Calculated properties

Formula & Space group & System & Functional & Remark & Result \\
\hline
TiCr$_4$Mo$_2$ & #166 & - & DFT-PBEsol & - & density of states N(E) averaged over approximately E$_F$ ± 0.2 eV 0.561 states/eV per atom \\
Y$_3$NbO$_7$ & #63 & - & MACE-MPA-0 (machine-learned potential) & - & B$_0$ 136 GPa \\
YAgSe$_2$ & #166 & - & SevenNet-0 (machine-learned potential) & - & elastic stiffness coefficient c$_{44}$ 3.53 GPa; Poisson's ratio (Voigt–Reuss–Hill average) 0.427; polycrystalline longitudinal sound velocity 3.407 km s⁻¹; polycrystalline transverse sound velocity 1.215 km s⁻¹; Debye temperature from elastic constants 141.7 K \\
GeSnC & #46 & at 9 gigapascals & DFT-r2SCAN & - & length of lattice vector a 2.697 Å; b-axis lattice constant 5.743 Å; lattice constant c 12.64 Å; ρ 6.897 g/cm^3; average nearest-neighbor distance 1.966 Å; mean distance between the Sn site and its first-shell neighbors 2.354 Å \\
BiSb$_3$S$_6$ & #15 & - & DFT-HSE06 & doubtful: it includes the strain energy of another functional's geometry & ΔH$_f$ 0.09 eV atom⁻¹ \\
Ba$_8$InN$_4$ & #166 & - & DFT-r2SCAN & - & volume 36.1 Å³/atom \\
HoSb2O4I & P4/mmm & - & DD-PBE0 & - & magnetization M 0.50 Bohr magnetons per atom \\
Sr2MgH6 & P-3m1 & - & DFT (LDA) & - & B$_0$ 51 GPa \\
K$_2$ZrTaN$_6$ & #225 & - & DFT-r2SCAN & - & ρ 4.800 g/cm^3; average nearest-neighbor distance 2.247 Å; length of lattice vector a 8.440 Å; average distance from the N site to its 2 nearest neighbors 2.110 Å \\
Nb4Mo3Ni2 & P-3m1 & on the lattice of Nb4Mo3Ru2 & DFT-r2SCAN & - & average nearest-neighbor distance 2.669 Å; average distance from the Ni site to its 8 nearest neighbors 2.753 Å \\
FrLi$_3$S$_2$ & #164 & - & DFT-HSE06 & - & m$_e$* 0.40 mₑ \\
Cr4SnS8 & F-43m & spins up-up-down-down & DFT-PBEsol & - & calculated bandgap energy 0.00 eV \\
SnGeSe2 & Pm & -0.75% uniaxial strain along [010] & SCAN & - & calculated bandgap energy 0.80 eV \\
Nb$_6$WFe & #38 & - & DFT-PBEsol & - & ρ 10.16 g/cm^3; average nearest-neighbor distance 2.744 Å; length of lattice vector a 4.490 Å; b-axis lattice constant 6.400 Å; lattice constant c 9.067 Å; mean distance between the Nb site and its first-shell neighbors 2.854 Å \\
ordered Cd$_{0.25}$Zn$_{0.75}$Te & #121 & - & DFT-HSE06 & - & calculated bandgap energy 1.93 eV \\
Nb2VAu2 & I4/mmm & - & DFT-PBEsol & - & volume 16.4 Å³/atom \\
Ti$_5$Al$_2$C$_2$N & #166 & - & PET-OMat-S (machine-learned potential) & - & ΔH$_f$ -0.96 eV atom⁻¹ \\
RbPrSe$_2$ & #166 & +1.6% isotropic strain within the (10-10) plane & DFT-PBEsol & - & strain perpendicular to the (10-10) plane -0.794 % \\
V$_3$Fe$_4$ & #139 & - & MACE-MPA-0 (machine-learned potential) & - & elastic stiffness coefficient c$_{44}$ 92.73 GPa; Poisson's ratio (Voigt–Reuss–Hill average) 0.297; polycrystalline longitudinal sound velocity 6.205 km s⁻¹; polycrystalline transverse sound velocity 3.336 km s⁻¹; Debye temperature from elastic constants 481.8 K \\
Co$_4$Ru$_3$Al & #8 & - & MACE-MPA-0 (machine-learned potential) & - & min. optical phonon freq. at Γ (imag. as negative) 49.05 cm-1 \\
InGaS$_3$ & #36 & - & r2SCAN+D3(BJ) & - & m$_e$* 0.24 mₑ \\
Ca$_2$ScO$_3$F & #129 & - & DFT-r2SCAN & - & m$_e$* 0.51 mₑ \\
WSi & #198 & +1.5% axial strain in the [111] direction & DFT-PBEsol & - & calculated bandgap energy 0.00 eV \\
Ti$_2$Co$_4$AgIr & #123 & - & optB86b-vdW & doubtful: it includes the strain energy of another functional's geometry & ΔH$_f$ -0.25 eV atom⁻¹ \\
Cr$_2$PdTe$_6$ & #162 & at 2 gigapascals & PBEsol+DMFT & - & largest long-lived d-shell local moment in the paramagnetic state 2.997 μB; highest instantaneous on-site magnetic moment of the d electrons 3.281 μB \\
Co$_6$CuAg & #25 & at 5 gigapascals & DFT-PBEsol & - & volume 11.1 Å³/atom \\
Ba2Ag4CuGe3 & P-4m2 & +1.5% biaxial strain in the (001) plane & DFT-r2SCAN & - & reflectivity R(λ = 589 nm) 56.58 %; optical constant n at 589 nm 2.133; optical extinction coefficient at a wavelength of 589 nm 3.136; optical constant n at 193 nm 1.214; optical extinction coefficient at a wavelength of 193 nm 1.735 \\
RbMgCrCl$_6$ & #149 & in the RbMgCrBr$_6$ lattice & DFT-HSE06 & - & calculated bandgap energy 4.00 eV \\
HfAgSi$_2$ & #129 & - & PET-OMat-S (machine-learned potential) & - & ΔH$_f$ -0.28 eV atom⁻¹ \\
ordered W$_{0.5}$Mo$_{0.5}$ReTe$_4$ & #44 & - & rev-vdW-DF2 & - & volume 25.6 Å³/atom \\
AgRbLi2Te2 & P4mm & - & ωB97X & - & calculated bandgap energy 4.52 eV \\
LaNi$_4$Ga$_2$Al & #166 & - & SevenNet-0 (machine-learned potential) & - & Voigt–Reuss–Hill shear modulus 22.07 GPa; aggregate Young's modulus Y (VRH) 61.96 GPa; elastic stiffness coefficient c$_{11}$ 153.2 GPa; elastic stiffness coefficient c$_{12}$ 106.4 GPa; elastic stiffness coefficient c$_{13}$ 79.31 GPa; elastic stiffness coefficient c$_{33}$ 138.5 GPa \\